Computed values

formula, symmetry, case, functional, result
cubic double perovskite Ba2YNbO6, -, "(100) face, YNbO4 termination above O, from the bulk band edges", r2SCAN, electron affinity 1.9 eV
Al4(P2S6)3, "C2, monoclinic", "As at the S position (As_S), 4c site (0.08, 0.18, 0.23), most favorable growth conditions for this defect", r²SCAN+rVV10 with HSE06 band edges, formation energy with Fermi level in mid gap 1.31 eV
Cu2GaAlSe4, I-42m, "Sm on Cu's site, in the growth that favours it most", r²SCAN with HSE06 band edges, formation energy with Fermi level at valence band top (charge +2) 1.34 eV; formation energy with Fermi level at valence band top (charge 0) 3.55 eV
clinopyroxene CaZnGe2O6, -, "(11-1) face, Ge termination above O, from the bulk band edges", r2SCAN, ionization potential 7.2 eV